First-principles data

Calculations on the (0 1 0) surface plane of Ti3Ru3Ni2Al2 (Amm2, no. 38) (6.2 Å slab) with r2SCAN+rVV10 yield a surface energy of 2.6 J/m2. With PBEsol, we obtain for the (11-20) surface plane of Ca2AgAuAs2 (P-6m2, no. 187) (8.8 Å slab) a surface energy of 0.9 J/m2. With LDA, we obtain for the (10-11) surface plane of AlB2-type magnesium diboride (6.3 Å slab) (remark: doubtful: it includes the strain energy of another functional's geometry) a surface energy of 2.3 J/m2. Calculations on the (10-10) surface plane of LaRh2NiGa4 (R-3m, no. 166) (3.6 Å slab) with PBEsol yield a surface energy of 1.5 J/m2.